* TiB₂ (titanium diboride) [P6/mmm], Re substitutional on Ti: RPBE on r2SCAN geometries (remark: not checked against measurements; may not be converged with the cell's size) solution energy (against bulk Re and bulk Ti) 3.04 eV
* (OH + H)/Ge(100)-(2×1) (one pair per dimer, all OH on one side of the row), C atom (in C9H21O3Ti; bonded to 3 H and C; one of 6 alike) of the adsorbed product of the step O-H* + Ti(OiPr)4 → O-Ti(OiPr)3* + iPrOH, coverage 0.78 per nm²: PBEsol ΔSCF on r2SCAN+rVV10 geometries (remark: its lab check passed, but had no case like this; the product may have lower forms) core-level C 1s binding energy (from the vacuum level of the adsorbate-free surface, calibrated to one measured line) 289.47 eV
* substrate-free single-layer h-BN, recoil ejection of B from the surface, kick 50° from the outward normal at a random open azimuth to the B atom, which has 3 B-N bonds to the surface and is outermost, 4.06 nm² cell at 0 K, one trajectory after a recoil of 20.46 eV: r2SCAN molecular dynamics force pulling the B back (at 82.53 fs) 0.16 eV/Å
* rock salt magnesium oxide, Nb substitutional on Mg, net spin 2 μB at charge +1 and 3 μB at charge 0: DD-r2SCAN (remark: such values missed their lab check) vertical emission energy if radiative (electron capture at charge +1) 1.62 eV, vertical photoionization energy (electron release from charge 0) 4.24 eV, vertical emission energy if radiative (hole capture at charge 0) 4.38 eV, vertical photoionization energy (hole release from charge +1) 7.00 eV
* α-AlF3(11-20), top Al atom (originally bonded to 5 F) carrying 3 Br (the surface has 3 F fewer), 1.39 nm² cell: r2SCAN+rVV10 (remark: a state may be metastable) Bader charge of the Al atom 2.54 e, total Bader charge of the ligands -2.28 e, outward displacement of the Al atom 0.03 Å, length of the Al atom's shortest bond to the surface 1.79 Å, number of the Al atom's remaining bonds to the surface 3
* H-precovered 4H-SiC(0001̄) surface with bilayer steps, bare only where the reaction needs open sites, reaction Si2H6(g) → SiH3* + SiH3* (dissociative adsorption; SiH3 goes to the C atom and SiH3 to the Si atom) at an atom of a step's edge and the lower terrace's nearest (bare Si and bare C), 2.62 nm² cell: HSE06-D3(BJ)//r2SCAN+rVV10 (remark: not checked against measurements) adsorption energy before reaction (negative if bound) -0.41 eV, reaction energy (from the separated reactants to the product) -3.01 eV
* gallium zinc oxide (amorphous, 2 Ga per 1 Zn), Ga atom (bonded to 4 O at 1.81 to 1.85 Å), defect-free, quenched sample 5: HSE06 on r2SCAN geometries (remark: such values missed their lab check; a learned potential made the glass) quadrupole coupling C_Q of ⁷¹Ga 6.5 MHz
* hydroxylated m-HfO₂(001) (7.6 bridging OH nm⁻²), reaction O-H* + (O)2Zr(NMe2)2* → (O)3Zr(NMe2)* + HNMe2 (later ligand exchange; following O-H* + Zr(NMe2)4 → O-Zr(NMe2)3* + HNMe2 and then O-H* + O-Zr(NMe2)3* → (O)2Zr(NMe2)2* + HNMe2; the grafted Zr is bonded to three O of the surface), 1.06 nm² cell: r2SCAN+rVV10 highest occupied level of the slab (before the step, relative to vacuum) -5.07 eV, lowest unoccupied level of the slab (before the step, relative to vacuum) -1.59 eV, change in the cell's outward dipole (at the transition state, from the surface before the step) -0.40 e Å
* heterobilayer of HfSSe over SnS₂, stacked AbC BaC, with atomic planes Se, Hf, S from the bottom up in the upper layer, sites lettered from the bottom, anions in capitals, strained to a common lattice: HSE06 on r2SCAN+rVV10 geometries (remark: not checked against measurements) valence band maximum relative to the vacuum above (at Γ) -6.315 eV, share of the valence band maximum on layer 1 from the bottom 0.00 %, share of the valence band maximum on layer 2 from the bottom 100 %, conduction band minimum relative to the vacuum above (at M) -4.969 eV, share of the conduction band minimum on layer 1 from the bottom 95 %, share of the conduction band minimum on layer 2 from the bottom 5 %
* gaseous SiEt(OMe)2, name: ethyldimethoxosilicon: binary-encounter-Bethe (BEB) theory on G0W0 levels//ωB97X-D3(BJ) (remark: not checked against measurements) total electron-impact ionization cross section at 50 eV 17.7 Å², total electron-impact ionization cross section at 70 eV 18.9 Å², total electron-impact ionization cross section at 100 eV 18.5 Å², total electron-impact ionization cross section at 200 eV 14.8 Å², total electron-impact ionization cross section at 500 eV 8.72 Å², total electron-impact ionization cross section at 1000 eV 5.30 Å²
* the gas-phase ligand exchange Si(OCH3)4 + SiH3N(CH3)2 → Si(N(CH3)2)(OCH3)3 + SiH3OCH3: transition-state theory with Eckart tunneling on PW6B95-D3(BJ)//ωB97X-D3(BJ) (remark: not checked against measurements) log10 of the rate constant in cm³ molecule⁻¹ s⁻¹ (100 °C, high-pressure limit) -23.4, log10 of the rate constant in cm³ molecule⁻¹ s⁻¹ (200 °C, high-pressure limit) -22.1, log10 of the rate constant in cm³ molecule⁻¹ s⁻¹ (300 °C, high-pressure limit) -21.2, log10 of the rate constant in cm³ molecule⁻¹ s⁻¹ (400 °C, high-pressure limit) -20.5
* rhombohedral lanthanum aluminate, Co substitutional on Al, net spin 2 μB at charge 0 and 3 μB at charge -1, in a metastable form at charge 0: HISS (remark: a lower electronic state was found; such values missed their lab check) emission width at 0 K (electron capture at charge 0) 0.68 eV, emission width at 0 K (hole capture at charge -1) 0.63 eV
* H-abstraction step Mo((CH₃)₃CN)2(N(CH₃)₂)2* → Mo(CH₃C(CH₂)(CH₃)N)((CH₃)₃CN)(N(CH₃)₂)2* + H* on Mo(110) with a CH₃ precoverage of 5.7 per nm², 1.75 nm² cell: harmonic transition-state theory on RPBE//rev-vdW-DF2 (remark: getting through the layer probably has a higher barrier; may be too fast, as any rise to the separated fragments isn't counted; the reactant is unbound in this method, so this means little) log10 of the forward rate constant in s⁻¹ (200 °C) -45.0, log10 of the forward rate constant in s⁻¹ (300 °C) -36.2, log10 of the forward rate constant in s⁻¹ (400 °C) -30.0
* short-circuited TiN(111)/Al₀.₆₇Sc₀.₃₃N(0001)/TiN(111) capacitor with a wurtzite film and Ti-terminated electrodes, 8 cation planes thick, ordered alloy with zigzag chains of the rarer cation, rock-salt TiN strained to fit the film, abrupt single-domain model, with Nb in place of the metal of the electrode's first plane at its top interface, polarized away from the top interface, planes counted from the interface that the polarization points away from: r2SCAN+rVV10 (remark: not checked against measurements; the electrode is strained by up to 5.6%) density of states at the Fermi level in cation plane 1 0.047 per eV per cation, density of states at the Fermi level in cation plane 2 0.0057 per eV per cation, density of states at the Fermi level in cation plane 3 0.00069 per eV per cation, density of states at the Fermi level in cation plane 4 0.00010 per eV per cation, density of states at the Fermi level in cation plane 5 0.00026 per eV per cation, density of states at the Fermi level in cation plane 6 0.0013 per eV per cation
* SiH₂I₂* → SiHI₂* + H* on Ni/Si-terminated NiSi(111) with 0.6 iPr-dad per nm², 1.54 nm² cell, iPr-dad: 1,4-diisopropyl-1,4-diazabutadiene: harmonic transition-state theory on RPBE//rev-vdW-DF2 (remark: a lower path, on which other bonds change too, may exist; further bonds break past the saddle) log10 of the backward rate constant in s⁻¹ (300 °C, per site at unit coverages) -0.8, log10 of the reaction probability per collision from the gas (300 °C, if the layer doesn't block it) -9.6
* InGaZnO₄ (IGZO) [P2/m], W substitutional on In adjacent to a missing In atom, Ga and Zn ordered in rows, charge -1, spin 1/2, on the In site with 6 O at a mean 2.19 Å and the In site with 6 O at a mean 2.19 Å, about C1 symmetry, nucleus: Ga with 5 O at 1.87 to 2.17 Å, 3.57 Å from the atom with the most spin: PBEsol on HSE06 geometries (remark: sensitive to the k-mesh) quadrupole coupling eQVzz/h of ⁶⁹Ga 13.8 MHz, net spin on the atom (in its Voronoi cell) 0.005 electrons
* Sb2Te3, recoiling Sb atom, tetradymite structure, bonded to 6 Te, 140-atom cell at 0 K, at r2SCAN+rVV10's lattice, kicked along [-1 0.39 0.61 0.14], 19° from pointing at a bonded neighbour, on a line that passes 1.0 Å from the Te atom 2.8 Å ahead, one trajectory after a recoil of 20.6 eV: r²SCAN (remark: not checked against measurements) potential energy over the perfect crystal's (at the trajectory's highest frame) 14.88 eV
* gaseous BiI3, name: bismuth triiodide: binary-encounter-Bethe (BEB) theory on G0W0 levels//ωB97X-D3(BJ) (remark: not checked against measurements) electron-impact ionization rate coefficient (Maxwellian electrons, kT = 2 eV) 1.4e-15 m³/s, electron-impact ionization rate coefficient (Maxwellian electrons, kT = 3 eV) 9.9e-15 m³/s, electron-impact ionization rate coefficient (Maxwellian electrons, kT = 5 eV) 5.2e-14 m³/s, electron-impact ionization rate coefficient (Maxwellian electrons, kT = 10 eV) 2.1e-13 m³/s
* dried a-SiO₂ slab with a free OH coverage of 1.4 nm⁻² and strained Si exposed at the surface, surface O atom (bonded to 2 Si, and to Hf of the adsorbate; 0.5 Å below the adsorbate-free surface's top heavy atom) beside intact adsorbed HfCp2Cl2, coverage 0.69 per nm²: HSE06 ΔSCF on r2SCAN+rVV10 geometries (remark: its lab check passed, but had no case like this; one small patch, and a learned potential made the glass; the surface is metastable, as it has a lower form) core-level O 1s binding energy (from the vacuum level of the adsorbate-free surface, calibrated to one measured line) 537.40 eV, core-level O 1s binding-energy shift (relative to the substrate's own line) -0.76 eV
* zinc blende SiGe [F4̄3m], P substitutional on Si adjacent to a missing Ge atom, an ordered alloy, net spin 0 μB at charge -1 and 1 μB at charge -2: DD-r2SCAN (remark: the same atoms are lower as another defect; such values missed their lab check) relaxation energy (charge -1, from the geometry of charge -2) 0.16 eV, Huang Rhys factor (charge -1, from the geometry of charge -2) 11, effective phonon energy (charge -1, along the -1/-2 configuration coordinate) 15 meV, relaxation energy (charge -2, from the geometry of charge -1) 0.11 eV, Huang Rhys factor (charge -2, from the geometry of charge -1) 9.9, effective phonon energy (charge -2, along the -1/-2 configuration coordinate) 11 meV
* ZnS (zinc sulfide) [F4̄3m], substitutional N on the S site at a perfect screw dislocation, Burgers vector 1/2⟨110⟩, line along ⟨110⟩, core structure: shuffle set, in the middle of a six-membered ring, one defect per 15.2 Å of line: HSE06 on r2SCAN geometries (remark: not checked against measurements) most stable charge state (at the core, Fermi level at mid-gap) -1 e, most stable charge state (in the bulk, Fermi level at mid-gap) -1 e, transition level above the bulk valence band (+1/-1, at the core) 0.80 eV, transition level above the bulk valence band (0/-1, in the bulk) 0.15 eV
* bare Co(0001) surface, C atom (bonded to 3 H and Ga, and to Co of the surface) of intact adsorbed GaMe3, coverage 1.19 per nm²: PBEsol ΔSCF on r2SCAN+rVV10 geometries (remark: not checked against measurements; at best metastable, as a reacted form is lower) core-level C 1s binding-energy shift (relative to C bonded to 3 H and Ga in gaseous GaMe3, after adding the adsorbate-free surface's work function) -1.45 eV
* tetragonal P4mm PbZr₀.₅Ti₀.₅O₃(001) ferroelectric capacitor with Ir(001) electrodes under short-circuit boundary conditions, 17 cation planes thick, ending in (Zr,Ti)O2, ordered alloy, fcc Ir strained to fit the film, abrupt single-domain model, planes counted from the interface that the polarization points away from: r2SCAN+rVV10 (remark: not checked against measurements) density of states at the Fermi level in cation plane 7 1.1e-06 per eV per cation, density of states at the Fermi level in cation plane 8 2.2e-06 per eV per cation, density of states at the Fermi level in cation plane 9 9.8e-07 per eV per cation, density of states at the Fermi level in cation plane 10 1.3e-05 per eV per cation, density of states at the Fermi level in cation plane 11 2.5e-05 per eV per cation, density of states at the Fermi level in cation plane 12 0.00013 per eV per cation
* decomposition of SiHI₂* into SiHI* and I* over Si/Ti-terminated TiSi₂(131) in the C54 phase (lattice constants ordered a < b < c): RPBE//rev-vdW-DF2 activation barrier from the adsorbed reactant 0.07 eV